At the DFT-PBEsol level, the hexagonal diamond Sn(0001) surface (film thickness: 7.6 Å, termination: H) shows a surface energy relative to the bulk and H2 molecules of 0.368 J/m².